Calculated properties

r²SCAN run on In2Ni6N(111) slab (space group Fm-3m), 8.7 Å film finished: mean nearest-neighbour distance = 2.056 Å, film thickness measured between the outermost atomic centers = 7.240 Å, minimum distance between any two atoms = 1.842 Å
r²SCAN run on VO (space group R-3m), (11-20) surface, 9.2 Å film (remark: doubtful) finished: mean nearest-neighbour distance = 2.077 Å, film thickness measured between the outermost atomic centers = 8.664 Å, minimum distance between any two atoms = 2.057 Å
r²SCAN run on AgBr3(10-10) slab (space group R-3m), 12.1 Å film finished: mean nearest-neighbour distance = 2.588 Å, film thickness measured between the outermost atomic centers = 12.38 Å, minimum distance between any two atoms = 2.425 Å
r²SCAN run on ZnMgSrGe2(100) slab (space group I-4m2), 8.8 Å film finished: mean nearest-neighbour distance = 2.707 Å, film thickness measured between the outermost atomic centers = 7.238 Å, minimum distance between any two atoms = 2.491 Å
r²SCAN run on Al2Os(100) slab (space group I4/mmm), 9.5 Å film finished: mean nearest-neighbour distance = 2.553 Å, film thickness measured between the outermost atomic centers = 7.776 Å, minimum distance between any two atoms = 2.494 Å
GGA-PBEsol run on NiFe2Mn(11-20) slab (space group R-3m), 3.6 Å film (remark: doubtful) finished: mean nearest-neighbour distance = 2.395 Å, film thickness measured between the outermost atomic centers = 2.712 Å, minimum distance between any two atoms = 2.326 Å
GGA-PBEsol run on SmSeO3Cl(010) slab (space group Pnma), 3.6 Å film finished: mean nearest-neighbour distance = 1.978 Å, film thickness measured between the outermost atomic centers = 2.551 Å, minimum distance between any two atoms = 1.714 Å
r²SCAN run on D024 TiPt3 (space group P63/mmc), (0001) surface, 4.5 Å film finished: mean nearest-neighbour distance = 2.564 Å, film thickness measured between the outermost atomic centers = 2.355 Å, minimum distance between any two atoms = 2.564 Å
r²SCAN run on Pd4Te(110) slab (space group P-421c), 11.4 Å film finished: mean nearest-neighbour distance = 2.646 Å, film thickness measured between the outermost atomic centers = 9.710 Å, minimum distance between any two atoms = 2.606 Å
HSE06 run on wolframite-type MoMgO4(001) slab, 4.9 Å film finished: mean nearest-neighbour distance = 1.779 Å, film thickness measured between the outermost atomic centers = 4.146 Å, minimum distance between any two atoms = 1.741 Å
r²SCAN run on Cr3V(010) slab (space group Cmcm), 8.0 Å film finished: mean nearest-neighbour distance = 2.404 Å, film thickness measured between the outermost atomic centers = 6.064 Å, minimum distance between any two atoms = 2.377 Å
HSE06 run on SrCaNF (space group R3m), (11-20) surface, 5.4 Å film finished: mean nearest-neighbour distance = 2.329 Å, film thickness measured between the outermost atomic centers = 3.744 Å, minimum distance between any two atoms = 2.238 Å
r²SCAN run on V4W3Mn (space group P4/mmm), (110) surface, 8.5 Å film finished: mean nearest-neighbour distance = 2.513 Å, film thickness measured between the outermost atomic centers = 6.473 Å, minimum distance between any two atoms = 2.315 Å
r2SCAN+D3(BJ) run on SnNi2Te2 (space group P63/mmc), free-standing 2D crystal, 2 layers finished: mean nearest-neighbour distance = 2.544 Å, geometric thickness (center to center of the outermost atoms) = 13.21 Å, average interlayer spacing = 8.017 Å
HSE06 run on Al2Ga2NP3(010) slab (space group Cm), 5.5 Å film finished: mean nearest-neighbour distance = 2.099 Å, film thickness measured between the outermost atomic centers = 4.322 Å, minimum distance between any two atoms = 1.799 Å
r²SCAN run on Ag3AuLa3(010) slab (space group Imm2), 9.4 Å film finished: mean nearest-neighbour distance = 2.945 Å, film thickness measured between the outermost atomic centers = 7.296 Å, minimum distance between any two atoms = 2.764 Å